First-principles data

At the optB88-vdW on rev-vdW-DF2 geometries level, an ordered monolayer of the alkyne C14H26 (R-C≡CH → RCC* + ½ H2, R = dodecyl) on bare Ni(111) surface (4.81 molecules per nm², 1 per cell) (remark: not checked against measurements; uncertain by about 0.2 μB) shows a FM slab spin moment difference, coated minus uncoated of -1.5 μB per molecule.
At the DFT-HSE06 level, a tin–lanthanum defect pair (SnHf–LaHf) in baddeleyite-type hafnium oxide (in its lowest form at each charge) (remark: not checked against measurements) shows a relaxation volume of the defect with charge 0 of 15.2 Å^3.
At the DFT-HSE06 level, a P vacancy near the interface of Al2O3 on In-terminated InP(001) (4.9 Å into the InP from interface 2, the lower cation-terminated (001) face of InP against Al2O3, at a site bonded to 4 In) (remark: one site in one model; this method missed its lab check; includes rebonding) shows a ΔQ between the relaxed geometries of charge states +1 and -1 of 18.9 amu^½ Å.
At the PBEsol + Kubo-Greenwood level, randomly placed Ag atoms on Ta sites in Ta (Im-3m) (12.0 per 100 lattice sites, atoms at rest, averaged over directions) shows an electrical resistivity in the T → 0 limit of 57.9 micro-ohm cm and a ratio of residual resistivity ρ0 to defect content of 4.8 μΩ cm per % of sites.
According to RPBE//r2SCAN+rVV10, the reaction O-H* + O-ZrBr3* → (O)2ZrBr2* + HBr (later ligand exchange; following O-H* + ZrBr4 → O-ZrBr3* + HBr; the grafted Zr is bonded to two O and one OH of the surface) on hydroxylated ZrO2 (monoclinic) (-111), 4.5 bridging OH/nm^2 (1.33 nm² cell) (remark: not checked against measurements; may be largely strain) has a desorption energy of the gas-phase product of -0.03 eV.
According to DFT-r2SCAN, an O atom (bonded to 1 Ga and 2 Zn; 3.17 Å from the defect) at an O vacancy holding two H (charge +2; as one H on metal and a hydroxyl; the missing O was bonded to 1 Ga and 3 Zn; nearest metals Ga at 1.7 Å, Zn at 2.3 Å, Zn at 2.8 Å, Zn at 3.0 Å and Zn at 3.4 Å) in a-GaZnO (Ga:Zn = 1:2) (remark: such values missed their lab check; a learned potential made the glass) has a ¹⁷O NMR quadrupolar coupling parameter C_Q of 4.35 MHz and an electric-field-gradient (EFG) asymmetry η of 0.29.
At the HSE06 on r2SCAN geometries level, a Ga atom (neighbours O at 1.80, 1.83, 1.84 and 2.00 Å; nearest metal Ga at 2.77 Å; 2.45 Å from the defect) at an O vacancy (charge +2; the missing O was bonded to 1 In and 2 Ga; nearest metals In at 2.2 Å, Ga at 2.4 Å, Ga at 2.8 Å, In at 2.9 Å and In at 3.4 Å) in a-InGaO (In:Ga = 1:1) (remark: such values missed their lab check; a learned potential made the glass; includes a lasting rearrangement of the glass) shows a C_Q (e²qQ/h) of ⁷¹Ga of 36.6 MHz and an electric-field-gradient (EFG) asymmetry η of 0.19.
At the DFT-HSE06 level, interstitial H in amorphous In-Ga-Sn-O with an In:Ga:Sn atomic ratio of 4:1:1 (mean over 3 sites with 1 In + 1 Sn around the hydroxyl's O, Fermi level at the conduction band minimum, against ½H2) (remark: a learned potential made the glass; not checked against measurements) shows an energy required to form the defect in charge state +1 of -1.45 eV.
At the r2SCAN-D4/SMD//B3LYP-D4 with no outer waters level, the binding of neutral C9H7NO to [Hf(OH)4(H2O)2] in water yielding [Hf(C9H6NO)(OH)3(H2O)] and 2 H2O (ligand, in any protonation state: 8-hydroxyquinolinate) (remark: not checked against measurements, and ωB97M-V/SMD's mean absolute error on binding constants is 9.3 log units) shows a log K at 25 °C of 7.1.
According to RPBE//r2SCAN+rVV10, the etch step *TiCl + HF(g) → *TiCl-F + H (on 1 O) (HF splitting its H-F bond) on Cl-terminated rutile TiO2(110) with terminal and bridging chlorine coverages of 2.6 and 2.6 nm⁻², respectively (1.15 nm² cell) (remark: not checked against measurements; includes the strain of a crowded layer; other bonds change too; sensitive to the slab's thickness; the product isn't quite the equation's) has a reaction energy from the separated reactants to the product of -0.46 eV.
At the ωB97M-V//r2SCAN+rVV10 level, the reaction OH* + NH3 → NH2* + H2O (surface group's replacement) on hydroxylated hexagonal-phase La2O3 (0001) (OH coverage = 10.0 nm⁻²) (1.20 nm² cell) (remark: not checked against measurements; a higher saddle may lie on the way; a lower path may exist; the product isn't quite the equation's; the saddle covers only a later part of the step) shows an activation barrier from the adsorbed state of 1.50 eV and a relative energy of the transition state (zero = separated reactants) of 0.93 eV.
According to r2SCAN on HSE06 geometries, a hydrogen–tin defect pair (H_i–Sn_Ge) in zinc blende SiGe (F-43m) (an ordered alloy, charge 0, spin 1/2, about C3v symmetry, nucleus: Si with 4 Ge at 2.40 Å, 6.14 Å from the atom with the most spin, mean of 3 alike) (remark: this charge is never the stable one; sensitive to the k-mesh) has a Voronoi spin population of the atom of 0.012 electrons.
According to PBEsol on r2SCAN geometries, a rhodium-for-titanium substitution (RhTi) in cubic titanium nitride (Fm-3m) (remark: not checked against measurements) has a dissolution energy of Rh with elemental bulk Rh and Ti as reference states of 6.08 eV.
At the optB88-vdW//rev-vdW-DF2 level, Ni(CO)4 adsorbed on the mixed aluminum/nickel-terminated (110) face of NiAl already covered with 3.2 CH3 species per square nanometer (0.94 nm² cell) (remark: the same calculation in rev-vdW-DF2 missed its lab check on clean surfaces; it may split as it lands) shows a ΔE_ads relative to the clean surface (positive = weaker adsorption) of -0.13 eV.
At the G0W0@ωB97X-D3(BJ)//ωB97X-D3(BJ) level, gaseous GaHMe2 (name: hydridodimethylgallium) shows a binding energy of occupied level 1, counted from the highest, with levels of like energy grouped of 10.1 eV.
According to PBEsol ΔSCF on r2SCAN+rVV10 geometries, a surface Al atom (bonded to F and 3 O; 1.6 Å below the adsorbate-free surface's top heavy atom) beside intact adsorbed H2O2 on amorphous Al2O3 bearing 7.2 fluorine atoms per square nanometer (coverage 0.90 per nm²) (remark: its lab check passed, but had no case like this; one small patch, and a learned potential made the glass; the surface is metastable, as it has a lower form; a bond of the surface opens) has an aluminum 2p3/2 core-electron binding energy shift (ΔCEBE) from the same level in the substrate of -0.10 eV.
At the ωB97M-V//ωB97X-D3(BJ) level, the reactant complex of the gas-phase protolysis MoH(CH3O)Cp2 + CH3OH → Mo(CH3O)2Cp2 + H2 (singlet) (remark: not checked against measurements) shows a relative enthalpy ΔH at 298 K (isolated reactants taken as zero) of -48.2 kJ/mol.
According to r2SCAN+rVV10, single Cd atom on freestanding 1T-PtS2 monolayer with two S vacancies at nearest sites on opposite faces (at its deepest site) has an atom–sheet distance, measured from the sheet's mid-plane of 1.73 Å, a Bader charge on the Cd atom of 0.77 e, a local magnetic moment on the Cd atom from Hirshfeld partitioning of 0.00 μ_B, a total magnetization of 0.0 μ_B, a distance of closest approach between Cd and Pt atoms of 2.62 Å and a distance of closest approach between Cd and S atoms of 2.62 Å.
According to PW6B95-D3(BJ)//ωB97X-D3(BJ), the reactant complex of the gas-phase ligand exchange Cu(iPr-amd) + SiH(CH3)3 → CuH + Si(CH3)3(N(C(CH3)(NCH(CH3)2))(CH(CH3)2)) (singlet; iPr-amd: N,N'-diisopropylacetamidinate) (remark: not checked against measurements) has a relative enthalpy ΔH at 298 K (isolated reactants taken as zero) of -97.9 kJ/mol.
According to ωB97M-V/SMD//B3LYP-D4, Zr-O bond breaking by H3PO4(aq) in ZrO2 modeled as a Zr(OH)3-OZr(OH)3 cluster (no further explicit waters, etchant at 1 mol/L, a path on which the metal first binds the new group) (remark: this method missed its lab check; the metal has fewer neighbors than in many solids, so may react far more easily than its film; the metal may hold too few waters; ωB97M-V's barriers on metals are below measured ones; forms with a further bridge, which can be much lower, were left out) has an electronic part (gas phase) of the Gibbs activation barrier at 25 °C of 38.5 kJ/mol, a continuum solvation contribution to ΔG‡ at 25 °C of 22.6 kJ/mol, a zero-point correction to the Gibbs free energy barrier at 25 °C of -4.6 kJ/mol, a thermal enthalpy term ΔH‡_therm of the Gibbs energy of activation at 25 °C of -2.5 kJ/mol and a −TΔS‡ at 25 °C of 4.5 kJ/mol.
At the r2SCAN with HSE06 band edges level, interstitial Co in cubic Y2O3 (Ia-3) (in the growth that favours it most, with chemical potentials relative to the elements of 0 eV for Co) (remark: a lower state may be missing; not checked against measurements) shows an E_f(q = +2, EF = E_VBM) of -3.22 eV, an E_f(q = +1, EF = E_VBM) of -0.65 eV, an E_f(q = 0, EF = E_VBM) of 4.03 eV, an E_f(q = -1, EF = E_VBM) of 8.65 eV, an E_f(q = -2, EF = E_VBM) of 14.21 eV and a formation energy for EF in the middle of the band gap of 2.18 eV.
According to LAK on r2SCAN geometries, an O atom (bonded to 2 Ga and 1 Zn; 2.95 Å from the defect) at an O vacancy holding one H (charge +1; as H on metal; the missing O was bonded to 1 Ga and 2 Zn; nearest metals Ga at 1.7 Å, Zn at 2.0 Å, Zn at 2.2 Å, Zn at 2.9 Å and Zn at 3.8 Å) in a-GaZnO (Ga:Zn = 1:1) (remark: such values missed their lab check; a learned potential made the glass) has a ¹⁷O NMR quadrupolar coupling parameter C_Q of 4.40 MHz.
At the rev-vdW-DF2 level, the reaction AlCpCl* → AlCl* + (Cp)* on Al/Ru-terminated RuAl(110) (remark: this method missed its lab check; an adsorbate's ring lies on the surface, and has nearly left its metal) shows an intrinsic activation energy of the surface step, from the adsorbed reactant of 0.14 eV.
At the DFT (LDA) level, Y,V-codoped polar orthorhombic ZrO2 (Pca2₁) with 6.25% Y and 6.25% V on the cation sites (stress-free, one quasi-random Zr28Y2V2O64 cell, single domain, axis 1 the long one and 3 along the polarization as counted from fluorite) (remark: not checked against measurements) shows an elastic stiffness C11 of 334 GPa, an elastic stiffness C22 of 358 GPa, an elastic stiffness C33 of 360 GPa, an elastic stiffness C23 of 124 GPa, an elastic stiffness C13 of 111 GPa and an elastic stiffness C12 of 133 GPa.